Compound, Symmetry, Functional, Result
VGe2, Pnma, HSE12, atomic volume 14.9 Å^3/atom
Sn3Pt2S7Se3, P3m1, PET-MAD-S 1.6+D3(BJ) (machine-learned potential), K_0 46 GPa